Computed values

We ran DFT-r2SCAN on Bi_Sn in Fe2O6ScSn in R3 (1-in-4 replacement) and found that its spin polarization near the Fermi level is 2.60 % and its highest spin moment of any atom is 3.908 μ_B.
We ran DFT-HSE06 on the (110) surface of MnFe2PdNi2 in P4/mmm (3.7 Å film) (remark: doubtful) and found that its spin polarization near the Fermi level is -26.87 %.
When Cr substituting for Ti in L12 TiPt3 in Pm-3m (1 in 8) is calculated with DFT-PBEsol, the spin polarization near the Fermi level is 27.48 %, the net spin magnetisation per cell is 3.818 μ_B and the highest spin moment of any atom is 3.010 μ_B.
We ran DFT-PBEsol on a (100)-oriented CoNi2Pt surface in I4/mmm (film 5.4 angstroms in thickness) and found that its spin polarization near the Fermi level is -69.92 % and its highest spin moment of any atom is 1.969 μ_B.
When FeIn7Pt4 in Fd-3m (far configuration) is calculated with revTPSS (remark: doubtful), the spin polarization near the Fermi level is -28.74 %.
We ran SOGGA on double perovskite Cl6Cs2ErNa and found that its spin polarization near the Fermi level is -99.98 % and its highest spin moment of any atom is 2.795 μ_B.
We ran DFT-PBEsol on a (110) thin film of Ti2ZnZr3 (~9 Å thick, outermost Ti replaced by Hf) and found that its spin polarization near the Fermi level is -5.87 % and its highest spin moment of any atom is 0.156 μ_B.
When Cu_Ru in Ba3CaO9Ru2 in P-3m1 (doped with 25% copper) is calculated with DFT-HSE06, the spin polarization near the Fermi level is 35.37 %, the net spin magnetisation per cell is 3 μ_B and the highest spin moment of any atom is 1.718 μ_B.